Relaxed structures from a DFT study of these cases:
- a 2-atom Mn cluster on Ti(0001)
- a single Mn adatom on Ti(0001)
- a 3-atom Mn cluster on Ti(0001)
- a 4-atom Mn cluster on Ti(0001)
- a 5-atom Mn cluster on Ti(0001)
- a 6-atom Mn cluster on Ti(0001)

They can include metastable forms and reference structures, such as a clean host or a free molecule. Learned potentials proposed many of the starting structures, and made any amorphous part.

A slab (Mn4Ti64, net moment 16.5 μB), relaxed in PBEsol with the first 32 atoms held:
68
Lattice="11.6044 0 0 5.8022 10.0497 0 0 0 25.1666" pbc="T T F"
Ti 0 0 1.982
Ti 2.901 0 1.982
Ti 5.802 0 1.982
Ti 8.703 0 1.982
Ti 1.45 2.512 1.982
Ti 4.352 2.512 1.982
Ti 7.253 2.512 1.982
Ti 10.154 2.512 1.982
Ti 2.901 5.025 1.982
Ti 5.802 5.025 1.982
Ti 8.703 5.025 1.982
Ti 11.604 5.025 1.982
Ti 4.352 7.537 1.982
Ti 7.253 7.537 1.982
Ti 10.154 7.537 1.982
Ti 13.055 7.537 1.982
Ti 2.901 1.675 4.273
Ti 5.802 1.675 4.273
Ti 8.703 1.675 4.273
Ti 11.604 1.675 4.273
Ti 4.352 4.187 4.273
Ti 7.253 4.187 4.273
Ti 10.154 4.187 4.273
Ti 13.055 4.187 4.273
Ti 5.802 6.7 4.273
Ti 8.703 6.7 4.273
Ti 11.604 6.7 4.273
Ti 14.506 6.7 4.273
Ti 7.253 9.212 4.273
Ti 10.154 9.212 4.273
Ti 13.055 9.212 4.273
Ti 15.956 9.212 4.273
Ti 5.913 0.007 6.529
Ti 2.875 0.096 6.501
Ti 10.084 7.455 6.485
Ti 11.456 0.066 6.629
Ti 7.296 2.569 6.643
Ti 11.627 4.913 6.6
Ti 2.885 4.995 6.63
Ti 7.32 7.444 6.633
Ti 13.007 7.614 6.568
Ti 4.289 2.485 6.681
Ti 10.151 2.54 6.655
Ti 5.739 5.001 6.744
Ti 8.759 5.069 6.748
Ti 4.485 7.607 6.671
Ti 1.487 2.446 6.761
Ti 14.435 9.951 6.778
Ti 10.148 9.195 8.545
Ti 7.191 9.236 8.619
Ti 5.847 1.671 8.728
Ti 11.58 6.616 8.671
Ti 14.546 6.755 8.667
Ti 8.727 1.665 8.834
Ti 11.552 1.686 8.879
Ti 4.277 4.154 8.906
Ti 7.27 4.218 8.854
Ti 10.185 4.155 8.896
Ti 13.103 4.252 8.881
Ti 5.899 6.721 8.893
Ti 15.932 9.221 8.946
Ti 2.988 1.527 9.023
Ti 8.746 6.834 9.012
Ti 12.884 9.07 9.126
Mn 5.016 0.384 10.503
Mn 13.159 6.5 10.497
Mn 8.615 9.157 10.478
Mn 10.828 7.907 10.55

A slab (Mn4Ti64, net moment 15.5 μB), relaxed in PBEsol with the first 32 atoms held:
68
Lattice="11.6044 0 0 5.8022 10.0497 0 0 0 25.1666" pbc="T T F"
Ti 0 0 1.982
Ti 2.901 0 1.982
Ti 5.802 0 1.982
Ti 8.703 0 1.982
Ti 1.45 2.512 1.982
Ti 4.352 2.512 1.982
Ti 7.253 2.512 1.982
Ti 10.154 2.512 1.982
Ti 2.901 5.025 1.982
Ti 5.802 5.025 1.982
Ti 8.703 5.025 1.982
Ti 11.604 5.025 1.982
Ti 4.352 7.537 1.982
Ti 7.253 7.537 1.982
Ti 10.154 7.537 1.982
Ti 13.055 7.537 1.982
Ti 2.901 1.675 4.273
Ti 5.802 1.675 4.273
Ti 8.703 1.675 4.273
Ti 11.604 1.675 4.273
Ti 4.352 4.187 4.273
Ti 7.253 4.187 4.273
Ti 10.154 4.187 4.273
Ti 13.055 4.187 4.273
Ti 5.802 6.7 4.273
Ti 8.703 6.7 4.273
Ti 11.604 6.7 4.273
Ti 14.506 6.7 4.273
Ti 7.253 9.212 4.273
Ti 10.154 9.212 4.273
Ti 13.055 9.212 4.273
Ti 15.956 9.212 4.273
Ti 5.851 0.08 6.507
Ti 8.62 4.96 6.493
Ti 10.191 7.462 6.514
Ti 8.605 10.038 6.52
Ti 8.761 0.015 6.631
Ti 10.136 2.426 6.649
Ti 11.67 5.113 6.629
Ti 0.068 0.017 6.691
Ti 4.441 2.49 6.653
Ti 12.925 2.626 6.676
Ti 2.947 4.943 6.723
Ti 12.989 7.488 6.676
Ti 15.895 7.54 6.697
Ti 7.188 7.646 6.664
Ti 7.246 2.505 6.777
Ti 5.869 5.041 6.752
Ti 10.155 4.227 8.648
Ti 10.133 9.228 8.564
Ti 2.863 1.738 8.674
Ti 8.635 6.61 8.658
Ti 13.067 9.216 8.698
Ti 16.012 9.229 8.825
Ti 8.703 1.626 8.914
Ti 11.578 1.641 8.898
Ti 4.406 4.121 8.887
Ti 7.374 4.208 8.936
Ti 12.995 4.305 8.908
Ti 5.744 6.734 8.88
Ti 14.461 6.659 8.855
Ti 5.735 1.543 9.001
Ti 7.393 9.284 8.997
Ti 11.422 6.771 9.126
Mn 9.637 5.556 10.311
Mn 3.718 0.566 10.489
Mn 11.63 9.252 10.499
Mn 9.408 8.024 10.607

A slab (Mn4Ti64, net moment 13.4 μB), relaxed in PBEsol with the first 32 atoms held:
68
Lattice="11.6044 0 0 5.8022 10.0497 0 0 0 25.1666" pbc="T T F"
Ti 0 0 1.982
Ti 2.901 0 1.982
Ti 5.802 0 1.982
Ti 8.703 0 1.982
Ti 1.45 2.512 1.982
Ti 4.352 2.512 1.982
Ti 7.253 2.512 1.982
Ti 10.154 2.512 1.982
Ti 2.901 5.025 1.982
Ti 5.802 5.025 1.982
Ti 8.703 5.025 1.982
Ti 11.604 5.025 1.982
Ti 4.352 7.537 1.982
Ti 7.253 7.537 1.982
Ti 10.154 7.537 1.982
Ti 13.055 7.537 1.982
Ti 2.901 1.675 4.273
Ti 5.802 1.675 4.273
Ti 8.703 1.675 4.273
Ti 11.604 1.675 4.273
Ti 4.352 4.187 4.273
Ti 7.253 4.187 4.273
Ti 10.154 4.187 4.273
Ti 13.055 4.187 4.273
Ti 5.802 6.7 4.273
Ti 8.703 6.7 4.273
Ti 11.604 6.7 4.273
Ti 14.506 6.7 4.273
Ti 7.253 9.212 4.273
Ti 10.154 9.212 4.273
Ti 13.055 9.212 4.273
Ti 15.956 9.212 4.273
Ti 8.616 4.994 6.506
Ti 10.228 7.476 6.507
Ti 7.272 7.631 6.506
Ti 2.783 0.019 6.641
Ti 5.895 0.082 6.627
Ti 10.18 2.394 6.627
Ti 5.848 4.91 6.641
Ti 11.684 5.12 6.641
Ti 15.841 7.577 6.627
Ti 8.706 0.002 6.657
Ti 4.319 2.457 6.722
Ti 7.323 2.575 6.727
Ti 13.026 2.57 6.722
Ti 2.969 5.025 6.72
Ti 12.97 7.567 6.725
Ti 5.822 9.959 6.727
Ti 10.189 4.143 8.6
Ti 5.748 6.697 8.599
Ti 8.705 6.702 8.63
Ti 10.181 9.265 8.599
Ti 2.868 1.619 8.885
Ti 11.647 1.615 8.86
Ti 5.839 1.743 8.86
Ti 8.72 1.651 8.872
Ti 4.423 4.185 8.885
Ti 13.03 4.248 8.885
Ti 14.435 6.696 8.859
Ti 13.072 9.237 8.873
Ti 15.93 9.213 8.874
Ti 7.34 4.325 9.025
Ti 11.449 6.705 9.023
Ti 7.331 9.075 9.023
Mn 9.509 5.371 10.485
Mn 7.155 6.674 10.486
Mn 9.461 8.056 10.491
Mn 8.71 6.702 12.238

A slab (Mn4Ti64, net moment 13.7 μB), relaxed in PBEsol with the first 32 atoms held:
68
Lattice="11.6044 0 0 5.8022 10.0497 0 0 0 25.1666" pbc="T T F"
Ti 0 0 1.982
Ti 2.901 0 1.982
Ti 5.802 0 1.982
Ti 8.703 0 1.982
Ti 1.45 2.512 1.982
Ti 4.352 2.512 1.982
Ti 7.253 2.512 1.982
Ti 10.154 2.512 1.982
Ti 2.901 5.025 1.982
Ti 5.802 5.025 1.982
Ti 8.703 5.025 1.982
Ti 11.604 5.025 1.982
Ti 4.352 7.537 1.982
Ti 7.253 7.537 1.982
Ti 10.154 7.537 1.982
Ti 13.055 7.537 1.982
Ti 2.901 1.675 4.273
Ti 5.802 1.675 4.273
Ti 8.703 1.675 4.273
Ti 11.604 1.675 4.273
Ti 4.352 4.187 4.273
Ti 7.253 4.187 4.273
Ti 10.154 4.187 4.273
Ti 13.055 4.187 4.273
Ti 5.802 6.7 4.273
Ti 8.703 6.7 4.273
Ti 11.604 6.7 4.273
Ti 14.506 6.7 4.273
Ti 7.253 9.212 4.273
Ti 10.154 9.212 4.273
Ti 13.055 9.212 4.273
Ti 15.956 9.212 4.273
Ti 10.1 2.4 6.512
Ti 11.648 4.994 6.488
Ti 8.625 5.073 6.507
Ti 5.785 0.121 6.624
Ti 1.484 2.556 6.624
Ti 5.747 5.027 6.636
Ti 13.078 7.621 6.566
Ti 2.79 0.051 6.664
Ti 8.752 0.095 6.708
Ti 4.351 2.528 6.714
Ti 7.32 2.507 6.711
Ti 14.387 5.124 6.748
Ti 7.407 7.535 6.727
Ti 10.225 7.466 6.665
Ti 15.833 7.501 6.733
Ti 5.826 9.815 6.697
Mn 11.956 6.531 8.318
Ti 10.168 4.119 8.527
Ti 11.616 1.57 8.665
Ti 10.176 9.243 8.7
Ti 4.306 4.235 8.818
Ti 7.257 4.27 8.771
Ti 5.824 6.768 8.764
Ti 12.972 9.246 8.75
Ti 2.882 1.687 8.871
Ti 5.838 1.731 8.891
Ti 12.967 4.074 8.933
Ti 15.864 9.162 8.896
Ti 8.798 1.815 9.039
Ti 8.991 6.549 8.973
Ti 14.178 6.696 9.035
Ti 7.366 9.117 8.951
Mn 11.162 5.523 10.298
Mn 11.083 3.006 10.474
Ti 11.238 7.432 10.537
Mn 8.889 4.324 10.615

A slab (Mn4Ti64, net moment 22.5 μB), relaxed in r2SCAN+rVV10 with the first 32 atoms held:
68
Lattice="11.712 0 0 5.856 10.1429 0 0 0 25.4" pbc="T T F"
Ti 0 0 2
Ti 2.928 0 2
Ti 5.856 0 2
Ti 8.784 0 2
Ti 1.464 2.535 2
Ti 4.392 2.535 2
Ti 7.32 2.535 2
Ti 10.248 2.535 2
Ti 2.928 5.072 2
Ti 5.856 5.072 2
Ti 8.784 5.072 2
Ti 11.712 5.072 2
Ti 4.392 7.607 2
Ti 7.32 7.607 2
Ti 10.248 7.607 2
Ti 13.176 7.607 2
Ti 2.928 1.691 4.313
Ti 5.856 1.691 4.313
Ti 8.784 1.691 4.313
Ti 11.712 1.691 4.313
Ti 4.392 4.226 4.313
Ti 7.32 4.226 4.313
Ti 10.248 4.226 4.313
Ti 13.176 4.226 4.313
Ti 5.856 6.762 4.313
Ti 8.784 6.762 4.313
Ti 11.712 6.762 4.313
Ti 14.64 6.762 4.313
Ti 7.32 9.297 4.313
Ti 10.248 9.297 4.313
Ti 13.176 9.297 4.313
Ti 16.104 9.297 4.313
Ti 2.98 0.042 6.652
Ti 11.564 0.068 6.726
Ti 7.359 2.586 6.723
Ti 2.935 5.033 6.722
Ti 11.725 5.028 6.718
Ti 7.343 7.501 6.716
Ti 10.18 7.613 6.669
Ti 13.178 7.651 6.71
Ti 11.741 10.086 6.711
Ti 1.452 2.429 6.822
Ti 4.315 2.542 6.774
Ti 10.245 2.566 6.831
Ti 5.8 5.043 6.842
Ti 8.839 5.114 6.839
Ti 4.501 7.665 6.761
Ti 14.548 10.1 6.858
Ti 7.221 9.315 8.69
Ti 5.893 1.721 8.812
Ti 14.703 6.746 8.815
Ti 13.214 4.208 8.946
Ti 11.701 6.722 8.858
Ti 10.211 9.317 8.924
Ti 8.746 1.674 8.993
Ti 7.348 4.264 8.992
Ti 5.901 6.771 9.032
Ti 16.033 9.279 9.04
Ti 2.957 1.574 9.093
Ti 11.695 1.658 9.06
Ti 4.345 4.195 9.075
Ti 10.308 4.266 9.074
Ti 8.82 6.888 9.076
Ti 13.018 9.185 9.209
Mn 13.206 6.255 10.904
Mn 8.484 9.326 10.904
Mn 5.053 0.544 10.99
Mn 10.821 7.884 11.03

A slab (Mn4Ti64, net moment 21 μB), relaxed in RPBE with the first 32 atoms held:
68
Lattice="11.8676 0 0 5.9338 10.2777 0 0 0 25.7376" pbc="T T F"
Ti 0 0 2.027
Ti 2.967 0 2.027
Ti 5.934 0 2.027
Ti 8.9 0 2.027
Ti 1.483 2.569 2.027
Ti 4.451 2.569 2.027
Ti 7.418 2.569 2.027
Ti 10.384 2.569 2.027
Ti 2.967 5.139 2.027
Ti 5.934 5.139 2.027
Ti 8.9 5.139 2.027
Ti 11.867 5.139 2.027
Ti 4.451 7.708 2.027
Ti 7.418 7.708 2.027
Ti 10.384 7.708 2.027
Ti 13.351 7.708 2.027
Ti 2.967 1.713 4.37
Ti 5.934 1.713 4.37
Ti 8.9 1.713 4.37
Ti 11.867 1.713 4.37
Ti 4.451 4.282 4.37
Ti 7.418 4.282 4.37
Ti 10.384 4.282 4.37
Ti 13.351 4.282 4.37
Ti 5.934 6.852 4.37
Ti 8.9 6.852 4.37
Ti 11.867 6.852 4.37
Ti 14.835 6.852 4.37
Ti 7.418 9.421 4.37
Ti 10.384 9.421 4.37
Ti 13.351 9.421 4.37
Ti 16.318 9.421 4.37
Ti 3 0.062 6.701
Ti 10.322 7.685 6.699
Ti 11.928 10.232 6.743
Ti 11.727 0.068 6.779
Ti 4.377 2.575 6.832
Ti 7.475 2.621 6.79
Ti 2.972 5.097 6.788
Ti 11.884 5.07 6.765
Ti 7.457 7.604 6.787
Ti 4.569 7.769 6.813
Ti 13.338 7.767 6.762
Ti 1.487 2.474 6.887
Ti 10.391 2.59 6.859
Ti 5.875 5.112 6.893
Ti 8.961 5.187 6.894
Ti 14.747 10.217 6.917
Ti 7.335 9.44 8.806
Ti 5.979 1.74 8.9
Ti 11.859 6.787 8.929
Ti 14.897 6.858 8.886
Ti 10.364 9.423 8.945
Ti 7.438 4.314 9.049
Ti 13.39 4.302 9.039
Ti 8.887 1.701 9.056
Ti 11.844 1.692 9.108
Ti 4.397 4.258 9.13
Ti 10.437 4.29 9.105
Ti 5.992 6.86 9.091
Ti 16.275 9.414 9.098
Ti 3.028 1.588 9.178
Ti 8.948 6.982 9.173
Ti 13.197 9.297 9.291
Mn 13.437 6.462 10.925
Mn 8.694 9.425 10.91
Mn 5.16 0.484 10.977
Mn 11.011 8.024 10.991

A slab (Mn4Ti64, net moment 13.6 μB), relaxed in r2SCAN+rVV10 with the first 32 atoms held:
68
Lattice="11.712 0 0 5.856 10.1429 0 0 0 25.4" pbc="T T F"
Ti 0 0 2
Ti 2.928 0 2
Ti 5.856 0 2
Ti 8.784 0 2
Ti 1.464 2.535 2
Ti 4.392 2.535 2
Ti 7.32 2.535 2
Ti 10.248 2.535 2
Ti 2.928 5.072 2
Ti 5.856 5.072 2
Ti 8.784 5.072 2
Ti 11.712 5.072 2
Ti 4.392 7.607 2
Ti 7.32 7.607 2
Ti 10.248 7.607 2
Ti 13.176 7.607 2
Ti 2.928 1.691 4.313
Ti 5.856 1.691 4.313
Ti 8.784 1.691 4.313
Ti 11.712 1.691 4.313
Ti 4.392 4.226 4.313
Ti 7.32 4.226 4.313
Ti 10.248 4.226 4.313
Ti 13.176 4.226 4.313
Ti 5.856 6.762 4.313
Ti 8.784 6.762 4.313
Ti 11.712 6.762 4.313
Ti 14.64 6.762 4.313
Ti 7.32 9.297 4.313
Ti 10.248 9.297 4.313
Ti 13.176 9.297 4.313
Ti 16.104 9.297 4.313
Ti 2.82 0.047 6.724
Ti 5.941 0.072 6.715
Ti 10.268 2.426 6.715
Ti 5.869 4.953 6.723
Ti 8.669 5.123 6.666
Ti 11.808 5.142 6.724
Ti 10.261 7.482 6.667
Ti 15.999 7.645 6.715
Ti 7.422 7.68 6.667
Ti 8.784 0 6.831
Ti 4.366 2.491 6.816
Ti 7.404 2.604 6.841
Ti 13.15 2.58 6.816
Ti 2.979 5.071 6.816
Ti 13.075 7.645 6.841
Ti 5.874 10.036 6.841
Ti 10.248 4.21 8.687
Ti 5.842 6.77 8.687
Ti 10.262 9.306 8.688
Ti 2.914 1.646 9.027
Ti 11.744 1.631 8.999
Ti 5.892 1.748 8.999
Ti 8.818 1.723 9.046
Ti 4.438 4.237 9.027
Ti 13.144 4.26 9.027
Ti 8.785 6.762 9.026
Ti 14.573 6.764 8.999
Ti 13.132 9.311 9.046
Ti 16.114 9.252 9.046
Ti 7.408 4.362 9.115
Ti 11.551 6.77 9.116
Ti 7.393 9.153 9.116
Mn 9.655 5.244 10.972
Mn 7.033 6.763 10.972
Mn 9.66 8.274 10.974
Mn 8.782 6.758 12.941

A slab (Mn4Ti64, net moment 13 μB), relaxed in RPBE with the first 32 atoms held:
68
Lattice="11.8676 0 0 5.9338 10.2777 0 0 0 25.7376" pbc="T T F"
Ti 0 0 2.027
Ti 2.967 0 2.027
Ti 5.934 0 2.027
Ti 8.9 0 2.027
Ti 1.483 2.569 2.027
Ti 4.451 2.569 2.027
Ti 7.418 2.569 2.027
Ti 10.384 2.569 2.027
Ti 2.967 5.139 2.027
Ti 5.934 5.139 2.027
Ti 8.9 5.139 2.027
Ti 11.867 5.139 2.027
Ti 4.451 7.708 2.027
Ti 7.418 7.708 2.027
Ti 10.384 7.708 2.027
Ti 13.351 7.708 2.027
Ti 2.967 1.713 4.37
Ti 5.934 1.713 4.37
Ti 8.9 1.713 4.37
Ti 11.867 1.713 4.37
Ti 4.451 4.282 4.37
Ti 7.418 4.282 4.37
Ti 10.384 4.282 4.37
Ti 13.351 4.282 4.37
Ti 5.934 6.852 4.37
Ti 8.9 6.852 4.37
Ti 11.867 6.852 4.37
Ti 14.835 6.852 4.37
Ti 7.418 9.421 4.37
Ti 10.384 9.421 4.37
Ti 13.351 9.421 4.37
Ti 16.318 9.421 4.37
Ti 8.807 5.16 6.714
Ti 10.413 7.616 6.714
Ti 7.482 7.778 6.714
Ti 2.858 0.03 6.795
Ti 8.901 0 6.846
Ti 6.023 0.079 6.78
Ti 10.408 2.453 6.781
Ti 5.963 5.028 6.795
Ti 11.949 5.219 6.794
Ti 16.206 7.746 6.78
Ti 4.425 2.525 6.864
Ti 7.493 2.639 6.886
Ti 13.326 2.614 6.865
Ti 3.018 5.139 6.864
Ti 13.252 7.739 6.886
Ti 5.957 10.177 6.886
Ti 10.399 4.247 8.799
Ti 5.896 6.857 8.799
Ti 10.408 9.451 8.799
Ti 2.945 1.675 9.082
Ti 8.927 1.718 9.087
Ti 11.906 1.66 9.056
Ti 5.962 1.772 9.056
Ti 4.495 4.282 9.082
Ti 13.33 4.321 9.082
Ti 14.771 6.846 9.055
Ti 8.901 6.852 9.055
Ti 13.334 9.441 9.087
Ti 16.31 9.396 9.087
Ti 7.504 4.423 9.199
Ti 11.704 6.855 9.197
Ti 7.497 9.277 9.199
Mn 9.754 5.392 10.996
Mn 7.21 6.842 10.997
Mn 9.743 8.319 10.997
Mn 8.902 6.853 12.913

A slab (Mn5Ti64, net moment 11.4 μB), relaxed in PBEsol with the first 32 atoms held:
69
Lattice="11.6044 0 0 5.8022 10.0497 0 0 0 25.1666" pbc="T T F"
Ti 0 0 1.982
Ti 2.901 0 1.982
Ti 5.802 0 1.982
Ti 8.703 0 1.982
Ti 1.45 2.512 1.982
Ti 4.352 2.512 1.982
Ti 7.253 2.512 1.982
Ti 10.154 2.512 1.982
Ti 2.901 5.025 1.982
Ti 5.802 5.025 1.982
Ti 8.703 5.025 1.982
Ti 11.604 5.025 1.982
Ti 4.352 7.537 1.982
Ti 7.253 7.537 1.982
Ti 10.154 7.537 1.982
Ti 13.055 7.537 1.982
Ti 2.901 1.675 4.273
Ti 5.802 1.675 4.273
Ti 8.703 1.675 4.273
Ti 11.604 1.675 4.273
Ti 4.352 4.187 4.273
Ti 7.253 4.187 4.273
Ti 10.154 4.187 4.273
Ti 13.055 4.187 4.273
Ti 5.802 6.7 4.273
Ti 8.703 6.7 4.273
Ti 11.604 6.7 4.273
Ti 14.506 6.7 4.273
Ti 7.253 9.212 4.273
Ti 10.154 9.212 4.273
Ti 13.055 9.212 4.273
Ti 15.956 9.212 4.273
Ti 7.364 2.445 6.469
Ti 4.32 2.623 6.542
Ti 5.688 5.005 6.54
Ti 8.756 5.138 6.535
Ti 11.527 9.949 6.538
Ti 11.668 5.067 6.63
Ti 13.048 7.458 6.63
Ti 8.736 0.074 6.667
Ti 10.105 2.441 6.669
Ti 12.926 2.569 6.672
Ti 7.308 7.498 6.681
Ti 15.846 7.616 6.672
Ti 8.759 10.015 6.679
Ti 2.948 4.995 6.756
Ti 10.117 7.552 6.828
Ti 5.886 10.001 6.762
Ti 5.822 1.667 8.561
Ti 7.266 4.176 8.552
Ti 2.862 1.714 8.688
Ti 10.175 4.172 8.691
Ti 5.746 6.717 8.698
Ti 13.075 9.202 8.686
Ti 11.533 1.663 8.903
Ti 13.053 4.198 8.903
Ti 11.636 6.684 8.9
Ti 14.49 6.698 8.9
Ti 7.36 9.15 8.914
Ti 15.928 9.279 8.898
Ti 8.593 1.742 9.045
Ti 8.618 6.551 9.031
Ti 10.237 9.353 9.028
Ti 4.475 4.118 9.082
Mn 6.431 2.98 10.382
Mn 6.641 0.535 10.65
Mn 4.329 1.803 10.621
Mn 8.655 4.025 10.633
Mn 6.422 5.391 10.615

A slab (Mn5Ti64, net moment 13.6 μB), relaxed in PBEsol with the first 32 atoms held:
69
Lattice="11.6044 0 0 5.8022 10.0497 0 0 0 25.1666" pbc="T T F"
Ti 0 0 1.982
Ti 2.901 0 1.982
Ti 5.802 0 1.982
Ti 8.703 0 1.982
Ti 1.45 2.512 1.982
Ti 4.352 2.512 1.982
Ti 7.253 2.512 1.982
Ti 10.154 2.512 1.982
Ti 2.901 5.025 1.982
Ti 5.802 5.025 1.982
Ti 8.703 5.025 1.982
Ti 11.604 5.025 1.982
Ti 4.352 7.537 1.982
Ti 7.253 7.537 1.982
Ti 10.154 7.537 1.982
Ti 13.055 7.537 1.982
Ti 2.901 1.675 4.273
Ti 5.802 1.675 4.273
Ti 8.703 1.675 4.273
Ti 11.604 1.675 4.273
Ti 4.352 4.187 4.273
Ti 7.253 4.187 4.273
Ti 10.154 4.187 4.273
Ti 13.055 4.187 4.273
Ti 5.802 6.7 4.273
Ti 8.703 6.7 4.273
Ti 11.604 6.7 4.273
Ti 14.506 6.7 4.273
Ti 7.253 9.212 4.273
Ti 10.154 9.212 4.273
Ti 13.055 9.212 4.273
Ti 15.956 9.212 4.273
Ti 7.252 2.407 6.548
Ti 8.746 5.043 6.524
Ti 10.168 7.627 6.501
Ti 1.572 2.522 6.591
Ti 10.113 2.606 6.567
Ti 11.579 4.943 6.561
Ti 5.729 5.076 6.619
Ti 7.135 7.561 6.609
Ti 5.781 9.976 6.623
Ti 8.767 0.028 6.702
Ti 14.447 5.048 6.676
Ti 13.132 7.537 6.65
Ti 15.893 7.508 6.702
Ti 11.578 10.044 6.742
Ti 4.45 2.493 6.782
Ti 8.664 9.997 6.782
Ti 11.649 1.668 8.61
Ti 8.678 6.82 8.633
Ti 7.201 4.127 8.658
Ti 11.567 6.698 8.696
Ti 12.922 4.126 8.837
Ti 2.894 1.681 8.891
Ti 5.992 1.686 8.944
Ti 8.817 1.755 8.917
Ti 4.302 4.211 8.886
Ti 14.465 6.622 8.935
Ti 5.813 6.661 8.894
Ti 10.186 9.142 8.92
Ti 13.084 9.201 8.864
Ti 15.991 9.165 8.879
Ti 7.2 9.192 8.952
Ti 9.966 4.381 9.088
Mn 10.068 6.62 10.349
Mn 8.255 3.1 10.473
Mn 10.914 2.73 10.656
Mn 7.896 5.526 10.664
Mn 11.854 5.189 10.829

A slab (Mn5Ti64, net moment 13.4 μB), relaxed in PBEsol with the first 32 atoms held:
69
Lattice="11.6044 0 0 5.8022 10.0497 0 0 0 25.1666" pbc="T T F"
Ti 0 0 1.982
Ti 2.901 0 1.982
Ti 5.802 0 1.982
Ti 8.703 0 1.982
Ti 1.45 2.512 1.982
Ti 4.352 2.512 1.982
Ti 7.253 2.512 1.982
Ti 10.154 2.512 1.982
Ti 2.901 5.025 1.982
Ti 5.802 5.025 1.982
Ti 8.703 5.025 1.982
Ti 11.604 5.025 1.982
Ti 4.352 7.537 1.982
Ti 7.253 7.537 1.982
Ti 10.154 7.537 1.982
Ti 13.055 7.537 1.982
Ti 2.901 1.675 4.273
Ti 5.802 1.675 4.273
Ti 8.703 1.675 4.273
Ti 11.604 1.675 4.273
Ti 4.352 4.187 4.273
Ti 7.253 4.187 4.273
Ti 10.154 4.187 4.273
Ti 13.055 4.187 4.273
Ti 5.802 6.7 4.273
Ti 8.703 6.7 4.273
Ti 11.604 6.7 4.273
Ti 14.506 6.7 4.273
Ti 7.253 9.212 4.273
Ti 10.154 9.212 4.273
Ti 13.055 9.212 4.273
Ti 15.956 9.212 4.273
Ti 10.208 7.534 6.508
Ti 13.006 7.522 6.504
Ti 2.957 4.943 6.564
Ti 8.654 4.935 6.569
Ti 11.592 5.044 6.551
Ti 4.424 7.65 6.593
Ti 7.18 7.646 6.596
Ti 11.599 10.043 6.618
Ti 11.599 0.126 6.737
Ti 10.185 2.521 6.66
Ti 13.027 2.507 6.653
Ti 8.703 10.015 6.704
Ti 14.513 10.017 6.701
Ti 4.395 2.497 6.773
Ti 7.202 2.493 6.772
Ti 5.803 5.104 6.764
Ti 8.632 6.708 8.54
Ti 14.586 6.712 8.54
Ti 10.117 4.314 8.826
Ti 13.093 4.309 8.796
Ti 2.858 1.7 8.857
Ti 8.745 1.703 8.854
Ti 11.605 1.855 8.946
Ti 4.34 4.227 8.908
Ti 7.267 4.225 8.905
Ti 11.609 6.711 8.88
Ti 5.803 6.775 8.906
Ti 10.147 9.103 8.873
Ti 13.065 9.11 8.857
Ti 7.205 9.228 8.895
Ti 16.003 9.226 8.904
Ti 5.8 1.474 8.951
Mn 9.714 6.71 10.511
Mn 13.532 6.728 10.513
Mn 11.633 8.765 10.649
Mn 11.639 4.678 10.743
Mn 11.617 6.762 11.684

A slab (Mn5Ti64, net moment 13.9 μB), relaxed in r2SCAN+rVV10 with the first 32 atoms held:
69
Lattice="11.712 0 0 5.856 10.1429 0 0 0 25.4" pbc="T T F"
Ti 0 0 2
Ti 2.928 0 2
Ti 5.856 0 2
Ti 8.784 0 2
Ti 1.464 2.535 2
Ti 4.392 2.535 2
Ti 7.32 2.535 2
Ti 10.248 2.535 2
Ti 2.928 5.072 2
Ti 5.856 5.072 2
Ti 8.784 5.072 2
Ti 11.712 5.072 2
Ti 4.392 7.607 2
Ti 7.32 7.607 2
Ti 10.248 7.607 2
Ti 13.176 7.607 2
Ti 2.928 1.691 4.313
Ti 5.856 1.691 4.313
Ti 8.784 1.691 4.313
Ti 11.712 1.691 4.313
Ti 4.392 4.226 4.313
Ti 7.32 4.226 4.313
Ti 10.248 4.226 4.313
Ti 13.176 4.226 4.313
Ti 5.856 6.762 4.313
Ti 8.784 6.762 4.313
Ti 11.712 6.762 4.313
Ti 14.64 6.762 4.313
Ti 7.32 9.297 4.313
Ti 10.248 9.297 4.313
Ti 13.176 9.297 4.313
Ti 16.104 9.297 4.313
Ti 5.71 0.016 6.64
Ti 8.835 0.09 6.717
Ti 7.348 2.456 6.706
Ti 4.462 2.633 6.667
Ti 13.048 2.591 6.73
Ti 5.82 5.067 6.697
Ti 8.793 5.091 6.677
Ti 13.171 7.493 6.712
Ti 16.005 7.68 6.742
Ti 8.798 10.025 6.73
Ti 10.205 2.463 6.765
Ti 3.012 5.001 6.845
Ti 11.809 5.109 6.753
Ti 7.371 7.614 6.76
Ti 10.324 7.572 6.854
Ti 5.928 10.094 6.853
Ti 2.951 1.695 8.664
Ti 13.146 9.308 8.655
Ti 10.357 4.215 8.798
Ti 5.805 6.84 8.812
Ti 5.841 1.585 8.909
Ti 7.332 4.216 8.905
Ti 11.704 1.662 9.037
Ti 13.274 4.188 9.048
Ti 14.66 6.738 9.012
Ti 16.035 9.357 9.024
Ti 8.748 6.677 9.056
Ti 11.742 6.768 9.114
Ti 7.376 9.296 9.105
Ti 10.279 9.281 9.093
Ti 8.71 1.775 9.181
Ti 4.549 4.147 9.177
Mn 6.675 0.028 10.943
Mn 4.04 1.598 10.925
Mn 8.925 4.271 10.967
Mn 6.592 5.621 10.961
Mn 6.566 2.91 11.053
